DFT results

[PBEsol ΔSCF on r²SCAN+rVV10 geometries] clean (111) surface of iridium, F atom (bonded to C) of intact adsorbed CF, coverage 0.98 per nm² (remark: not checked against measurements): F 1s core-electron binding energy shift (ΔCEBE) relative to F bound to H in an isolated HF molecule once the adsorbate-free substrate's work function is added = -2.91 eV
[HISS] diamond cubic silicon, single vacancy, net spin 0 μB at charge +2 and 1 μB at charge +1 (remark: may be wrong, to judge by measurements; this method missed its lab check): (2+/+) double donor level above the valence band = 0.17 eV, (2+/+) double donor level below the conduction band = 1.25 eV
[PBE0-D3(BJ)/SMD//B3LYP-D4 with no outer waters] the aqueous equilibrium [Zn(H2O)6]²⁺ + C4H2O4²⁻ ⇌ [Zn(C4H2O4)(H2O)5] + H2O, ligand, in any protonation state: maleate (remark: the same calculation in ωB97M-V/SMD missed its lab check; the method's mean absolute error on like measurements is 8.8 log units): log10 of the complex formation constant at 25 °C = 10.9
[DFT (r2SCAN)] amorphous InGaZnO4 of low density (4.75 g/cm³), O atom (bonded to 2 Ga and 1 Zn; 3.78 Å from the defect) at interstitial H (charge -1; as a hydroxyl; nearest metals Ga at 2.3 Å, In at 2.6 Å, Zn at 3.0 Å, Ga at 3.1 Å and In at 3.1 Å) (remark: not checked against measurements; a learned potential made the glass; metals trap two of the electrons, and in HSE06 such forms are almost never as stable as charge +1; without the cell's charged background, about 0.2 eV higher per unit of positive charge; with the core hole its sign may differ): O 1s binding energy shift in the initial-state approximation, relative to the O mean in the pristine film = 0.58 eV, defect-induced initial-state shift in the O 1s binding energy of the same atom = -0.15 eV
[DFT (r2SCAN)] platinum (Pt) (Fm-3m), (110) cleavage, with a stepped cut in a cell of 2.79 × 7.88 Å (remark: not checked against measurements; a lower, probably false magnetic state was set aside): work of cleavage into two relaxed surfaces with the energetically most favourable structure found at the r2SCAN level = 3.80 J/m^2
[LAK on r²SCAN geometries] a-In-Zn-O (cation ratio In:Zn = 2:1), O atom (bonded to 3 In and 1 Zn at 1.94 to 2.29 Å), defect-free, quenched sample 1 (remark: such values missed their lab check; a learned potential made the glass): electric quadrupole coupling constant C_Q of the O-17 nucleus = -2.20 MHz
[RPBE] interstitial F at the coincidence interface of tetragonal MoSi2(110) with Ti(0001), one solute atom per 0.71 nm², matched at 4:9 surface cells, rotated by 0.1°, Ti strained by 2.8% and 2.5% (remark: the same calculation in r2SCAN missed its lab check; an idealized interface, with no sites tried inside the Ti; the conductor would break within itself first): free-surface minus interface segregation energy per solute atom (Rice-Wang, negative = embrittling), with the solute on the MoSi₂ fracture surface = -0.76 eV
[HSE06 on r²SCAN+rVV10 geometries] lutetium substituting for aluminum at the 180-degree domain wall on (21-30) in wurtzite AlN, an IDB* with a kink every 2½ cells, whose step moves those kinks, charge 0, one defect per 82 Å² of wall (remark: not checked against measurements): Eb to the domain wall (positive if attractive) = 0.049 eV, magnitude of the defect energy difference between the two domains = 0.000 eV
[hybrid DFT (HSE06)] monoclinic gallium oxide, complex formed by H in an interstitial position and O-site C, charge 0, spin 1/2, on the O site with 3 Ga at a mean 1.91 Å, about Cs symmetry, nucleus: Ga with 5 O at 1.94 to 2.08 Å and 1 C at 2.09 Å, 2.09 Å from the atom with the most spin, mean of 2 alike (remark: this charge is never the stable one; the isotropic part lacks core polarization): smallest-magnitude principal value of the ⁶⁹Ga hyperfine tensor = 164 MHz, ⁶⁹Ga principal hyperfine coupling constant (second largest in magnitude) = 165 MHz, principal value of A(⁶⁹Ga) with the greatest magnitude = 242 MHz
[rev-vdW-DF2//r²SCAN+rVV10] nickel (110) surface, bare before adsorption, with 5.9 × 10¹⁴ H atoms/cm² adsorbed, 0.68 nm² cell (remark: its electronic state is in doubt; r2SCAN+rVV10 missed its lab check on level shifts): electronic work function = 4.85 eV, work function change relative to the unmodified surface = 0.06 eV
[transition-state theory on HSE06-D3(BJ)//r²SCAN+rVV10] Ge(100)-(2×1), with one H on each dimer atom, reaction Ge-H* + PCl3 → Ge-Cl* + PHCl2, 1.28 nm² cell, gas at 10 Pa (remark: r2SCAN+rVV10 missed its lab check on sticking probabilities): Arrhenius Ea of the reaction from the adsorbed state at 250 °C = 1.20 eV, log k (base 10, k in s⁻¹) for the surface reaction from the adsorbed state at 250 °C = 1.2, common logarithm of the rate coefficient for the reverse process (per second) at 250 °C = -3.7, log10 of the fraction of impinging molecules that react at 250 °C = -11.5
[CCSD(T)//ωB97X-D3(BJ)] gaseous NiCpH, name: (cyclopentadienyl)hydridonickel (remark: not checked against measurements): ionization energy without geometry relaxation = 8.47 eV, adiabatic ionization energy (AIE) including structural rearrangement of the cation = 7.03 eV, electron affinity (vertical) = 1.22 eV, EA_ad = 1.32 eV, E(neutral) − E(anion) at the anion's equilibrium geometry = 1.71 eV
[ωB97M-V//ωB97X-D3(BJ)] Cl⁺ fragment ion production via e⁻ + InCl₂(NSi₂H₆) → InCl(NSi₂H₆) + Cl⁺ + 2e⁻ in the gas phase (remark: not checked against measurements): thermochemical onset at 0 K = 16.81 eV
[PBE0-D3(BJ)] the gas-phase reaction SnH2(PH3) → SnH2 + PH3 (remark: not checked against measurements): bond dissociation enthalpy (BDE) at 298 K = 73.6 kJ mol⁻¹, reaction entropy at a temperature of 298 K and a pressure of 1 bar = 124 J/(mol K)
[optB88-vdW//r²SCAN+rVV10] bare Mo(110), reaction Mo(CO)6 → Mo(CO)5* + CO* at a full inhibitor layer of 2,2,6,6-tetramethyl-3,5-heptanedione (enol) (bound by Hthd → C11H19O2* + ½ H2; 1.3 per nm²), 1.54 nm² cell (remark: not checked against measurements): energy of the adsorbed products relative to the separated reactants = -3.84 eV
[RPBE//rev-vdW-DF2] the reaction CH2CHCH* → CHCHCH* + H* on Co(0001): forward barrier Ea,fwd, referenced to the adsorbed reactant = 0.51 eV
[r²SCAN+rVV10] Zr adatom on free-standing graphene with a 21.8° tilt grain boundary of pentagon-heptagon pairs, at the transition state for passing through: distance from the sheet's mid-plane = 0.75 Å, Bader charge on the Zr atom = 2.09 e, shortest Zr-C distance = 2.08 Å, distortion energy of the sheet = 11.62 eV
[DD-PBE0 on r²SCAN+rVV10 geometries] TiO₂ (anatase, 8 f.u.) with Ti partially replaced by 1 La and 1 Ta, lowest arrangement found, stress-free, space group P1 (remark: not checked against measurements): calculated band gap = 3.77 eV
[r²SCAN+rVV10] HfO₂ (polar orthorhombic, Pca2_1) co-doped with La on 6.25% and Y on 6.25% of cation sites, with charge-compensating vacancies on 3.12% of the O sublattice, stress-free, one quasi-random Hf28La2Y2O62 cell: mean Born effective charge on La atoms = 4.28 e, mean Born effective charge on Hf atoms = 5.14 e, mean Born effective charge on Y atoms = 3.96 e, mean Born effective charge on O atoms = -2.59 e
[DD-PBE0] V_O-2H complex in a-GaZnO with Ga:Zn = 2:1, 8 sampled sites that can trap electrons, Fermi level at the conduction band minimum (remark: a learned potential made the glass; not checked against measurements): fraction of sites with stable charge state 0 = 100 %
[ωB97M-V//r²SCAN+rVV10] amorphous SiO₂ surface with an OH density of 4.1 nm⁻², reaction Ru(tmm)(CO)3 → Ru(tmm)(CO)2* + CO (Ru(tmm)(CO)3 = tricarbonyl(trimethylenemethane)ruthenium) at a full inhibitor layer of butanoic acid (bound by nPrCOOH + OH* → C4H7O2* + H2O; 3.4 per nm²), 1.45 nm² cell (remark: not checked against measurements; one patch of a glass that a learned potential made; the slab has a lower form): energy of the adsorbed products relative to the separated reactants = 0.75 eV
[r²SCAN+rVV10] polar orthorhombic (Pca21) Hf0.5Zr0.5O2 with La on 3.12% of the cation sites, Sc on 3.12% of the cation sites and compensating vacancies on 1.56% of the O sites, stress-free, one quasi-random Hf15Zr15LaScO63 cell: volume/cation = 33.74 Å3, avg. polar displacement of anions vs. ideal fluorite lattice sites = 0.278 Å
[DFT (r2SCAN)] HZO (HfZrO₄) (Pc), In in an interstitial position, an ordered alloy, in the lowest form on its migration path (remark: depends on the cell's size; a rival form or path lies close; not checked against measurements): lowest principal value of the defect elastic dipole, q = +3, Fermi energy at the valence-band maximum (expansion positive) = 25.3 eV, second-largest principal value of the elastic dipole tensor Pij at q = +3 with the Fermi level at the valence band edge (positive sign for expansion) = 30.4 eV, P1 in the +3 charge state for EF = Ev (elastic dipole principal values ordered P1 ≥ P2 ≥ P3, positive for dilatation of the crystal) = 47.8 eV
[r²SCAN on HSE06 geometries] hafnon (hafnium silicate), complex formed by a Si monovacancy and an O monovacancy, charge -3, spin 1/2, about Cs symmetry: net spin magnetization summed over all Hf sites = 0.66 electrons, net spin magnetization summed over all O sites = 0.32 electrons, net spin magnetization summed over all Si sites = 0.02 electrons